DFT results

Si(100)-(2×1) with one NH2 and one H coadsorbed on each dimer in a non-alternating arrangement along the row, adsorbed product of the step N-H* + MoO2Cl2 → N-MoO2Cl* + HCl, θ = 0.85 nm⁻² by r²SCAN on r²SCAN+rVV10 geometries (remark: the product may have lower forms) => change in the vacuum energy level from the adsorbate-free to the adsorbate-covered surface 0.49 eV
dried amorphous SiO2, with strained, exposed Si and 1.4 free OH per nm², intact adsorbed PH3, coverage 0.69 per nm² by r²SCAN on r²SCAN+rVV10 geometries (remark: one small patch, and a learned potential made the glass; the surface is metastable, as it has a lower form) => change in the vacuum energy level from the adsorbate-free to the adsorbate-covered surface -0.91 eV
amorphous HfO2 with 6.7 OH groups/nm², intact adsorbed SiMe3(OEt), θ = 0.84 nm⁻² by r²SCAN on r²SCAN+rVV10 geometries (remark: one small patch, and a learned potential made the glass) => change in the vacuum energy level from the adsorbate-free to the adsorbate-covered surface -0.38 eV
amorphous Al2O3 with 7.2 OH groups/nm², reacted ClF3 (split into ClFO (with O from the slab, with no bond to the surface) and 2 × F (on Al)), θ = 0.90 nm⁻² by r²SCAN on r²SCAN+rVV10 geometries (remark: one small patch, and a learned potential made the glass; the surface is metastable, as it has a lower form; other products may be lower) => change in the vacuum energy level from the adsorbate-free to the adsorbate-covered surface 0.28 eV